Calculated properties

A neutral Si vacancy (site 4 of 4) in Si4Ge3Sn in P3m1 (32-atom cell) was studied in PBEsol, where its avg. 1NN radial relaxation around the defect (+ outward, − inward) equals -0.168 Å and its largest displacement magnitude among host-lattice atoms equals 0.475 Å.